With RPBE//rev-vdW-DF2, we obtain for CH3C(CH2)CH3 adsorbed on Al/Ni-terminated NiAl(110) (remark: the same calculation in rev-vdW-DF2 missed its lab check) an adsorption energy E_ads (negative = bound) of 0.18 eV and a formation energy with CH₄(g) and H₂(g) as reference states of 3.86 eV.
With HISS, we obtain for interstitial H near the interface of amorphous HfO2 on amorphous Al2O3 (2.3 Å into the amorphous HfO2 from interface 2, bonded to 1 O at charge +1, bonded to 2 Hf at charge -1, Fermi level at the VBM of amorphous HfO2, against H2 molecules) (remark: one site in one model; its depth differs with its charge; not checked against measurements) an E^f (q = -1) of 4.61 eV.
Calculations on randomly placed Cl atoms on C sites in TiC (space group Fm-3m) (12.0 per 100 lattice sites, or 24% of the C sites) with PBEsol yield a density of states at the Fermi level of 0.39 states/(eV atom).
With r²SCAN+rVV10 with HSE06 band edges, we obtain for a Sn_B center in h-BN (each chemical potential set to the energy per atom of the pure element) (remark: not converged with the cell's size; not checked against measurements) a formation energy for E_F in the middle of the band gap of 7.52 eV and a stable charge state q at midgap E_F of -1 e.
With LDA, we obtain for wurtzite-structure GaN with 33.3% of its cation sites occupied by Gd ((0001) film, equibiaxial strain -1%, one SQS realization (Ga₃₂Gd₁₆N₄₈), single polarization domain) (remark: not checked against measurements) a 33 component of the piezoelectric stress tensor e of 1.39 C/m², a 31 component of the piezoelectric stress tensor e of -0.74 C/m², a 15 component of the piezoelectric stress tensor e of -0.47 C/m² and a piezoelectric modulus e31,f of a laterally clamped film of -1.48 C/m².
With vdW-DF2, we obtain for hexafluorobutadiene adsorbed on Ru(0001), with a quarter layer of O in hcp hollows (2×2) (coverage 0.99 per nm², intact) (remark: at best metastable, as a reacted form is lower in r2SCAN+rVV10; a bond of the surface opens) a closest bonding distance of adsorbate C to surface O of 1.36 Å.
With B3LYP-D4/C-PCM, we obtain for the transition state in the aqueous cleavage of the Sn-O bond of Sn(OH)3-OZn(OH)(H2O)2 (a cluster model of an oxide of In, Ga, Zn or Sn, such as IGZO or ITO) by acid hydrolysis with H3O⁺ (3 further explicit waters, etchant at 1 mol/L, hydrolysis; at this point: Sn-O breaks) a distance between the central Sn and the leaving O of 3.076 Å and an imaginary frequency magnitude of 113 1/cm.
Calculations on the aqueous equilibrium [YF4(H2O)3]⁻ + F⁻ ⇌ [YF5(H2O)]²⁻ + 2 H2O with r²SCAN-D4/SMD//B3LYP-D4 with no outer waters (remark: the same calculation in ωB97M-V/SMD missed its lab check; the method's mean absolute error on like measurements is 8.8 log units) yield a decadic logarithm of the complexation constant at 25 °C of 12.6.
With HSE06 + Boltzmann transport with a constant mean free path, we obtain for B2 RuHf (r2SCAN-optimized geometry) (remark: not checked against measurements) a Δρ_⊥/ρ_0 (orbital, averaged over three axes, Bλ = 100 T·nm) of 0.98 %, a Δρ_⊥/ρ_0 (orbital, averaged over three axes, Bλ = 1000 T·nm) of 50 %, a relative resistivity change from orbital motion in a longitudinal magnetic field, averaged over three axes at Bℓ = 100 T nm of 0.055 % and a relative resistivity change from orbital motion in a longitudinal magnetic field, averaged over three axes at Bℓ = 1000 T nm of 0.85 %.
Calculations on *CF₂O → *CF₂ + *O over Rh(111) with harmonic transition-state theory on RPBE//rev-vdW-DF2 yield a log10 of the site-normalized backward rate constant in s⁻¹ at unit coverages, 300 °C of 4.0 and a common logarithm of the reaction probability per molecule striking the surface from the gas at 300 °C of -15.2.
With ωB97M-V//ωB97X-D3(BJ), we obtain for the gas-phase dissociative ionization e⁻ + FeO(OH) → FeO + OH⁺ + 2 e⁻ (remark: not checked against measurements; a ground state's spin is unsure) a thermochemical threshold at 0 K of 16.75 eV.
With r²SCAN+rVV10, we obtain for a Si atom (in SiH; bonded to H, and to 3 Co of the surface) of reacted SiH2I2 (split into SiH (on Co), H (on Co) and 2 × I (on Co)) on bare (0001)-oriented cobalt surface (at a coverage of 1.19/nm²) (remark: other products may be lower) a silicon–hydrogen bond length of 1.49 Å, a distance from Si to the nearest surface Co atom of 2.22 Å, a maximum bond length r_max(Si–Co_surf) of 2.26 Å and a z coordinate relative to the highest non-hydrogen atom of the slab without adsorbate of 1.7 Å.
Calculations on hexagonal SiC (4H, P6₃mc) with 1.3×10²¹ In atoms/cm³ occupying 2.78% of the Si positions (neutral dopant in a periodic supercell, hexagonal site with 4 C neighbors, undoped r2SCAN lattice parameters, 3m site symmetry, without SOC) with r²SCAN (remark: not checked against measurements; another form is close in energy, and other methods may prefer it; its carriers are neither clearly free nor bound) yield an energy shift of the lowest minority-spin split CBM level relative to the undoped host of 0.054 eV, a spectral weight of the lowest level of the split conduction band edge (minority spin) of 80 %, a doping-induced conduction-band-edge shift ΔE_c for the second-lowest split component (minority spin) of 0.271 eV and a minority-spin spectral weight carried by the second-lowest level arising from the splitting of the conduction band minimum (CBM) of 17 %.
Calculations on an O atom (bonded to 1 In and 3 Zn; 2.79 Å from the defect) at an O vacancy holding one H (charge -1; as H on metal; the missing O was bonded to 2 In, 1 Ga and 1 Zn; nearest metals Ga at 1.8 Å, Zn at 1.9 Å, In at 2.3 Å, In at 3.5 Å and In at 3.6 Å) in a-InGaZnO₄ (cooling rate 270 K/ps) with r²SCAN (remark: such values missed their lab check; a learned potential made the glass; metals trap two of the electrons, and in HSE06 such forms are almost never as stable as charge +1; includes a lasting rearrangement of the glass; the sign means little, as η is near 1) yield a C_Q(¹⁷O) of 2.67 MHz and a quadrupolar asymmetry parameter η_Q of 0.96.
Calculations on the vapor-phase elimination of atomic Br from InBr₃ to give InBr₂ with B2GP-PLYP-D3(BJ)//ωB97X-D3(BJ) (remark: not checked against measurements) yield a bond dissociation energy at 0 K of 3.11 eV.
With scalar-relativistic ωB97M-V, we obtain for an isolated neutral N–P atom pair (lowest electronic state found, relative to the separated-atom limit) (remark: not checked against measurements) an E_int at R = 0.35 Å of 752.4 eV, an E_int at R = 0.4 Å of 532.2 eV, an E_int at R = 0.45 Å of 386.8 eV, an E_int at R = 0.5 Å of 288.8 eV, an E_int at R = 0.6 Å of 173.1 eV and an E_int at R = 0.7 Å of 110.8 eV.